{"compound": "WNi6Rh2", "space_group": "#12", "method": "r²SCAN", "density of states at the Fermi level [per eV per atom]": 0.92}